Computed values

* InGaZnO<sub>4</sub> in a low-density amorphous state at 5.24 g/cm³, In atom (bonded to 5 O; 3.65 Å from the defect) at an O vacancy holding two H (charge 0; as two H on metals; the missing O was bonded to 2 Ga and 2 Zn; nearest metals Ga at 1.8 Å, Zn at 2.1 Å, Ga at 2.7 Å, Zn at 2.7 Å and Zn at 3.6 Å): HSE06 on r²SCAN geometries (remark: such values missed their lab check, which had only other elements; a learned potential made the glass; includes a lasting rearrangement of the glass) quadrupole coupling constant C_Q of ¹¹⁵In 180 MHz
* amorphous In<sub>2</sub>O<sub>3</sub>, In atom (bonded to 5 O; 3.69 Å from the defect) at an O vacancy holding one H (charge +1; as H on metal; the missing O was bonded to 3 In; nearest metals In at 2.3 Å, In at 2.7 Å, In at 2.8 Å, In at 2.8 Å and In at 3.6 Å): HSE06 on r²SCAN geometries (remark: such values missed their lab check, which had only other elements; a learned potential made the glass) quadrupole coupling constant C_Q of ¹¹⁵In 223 MHz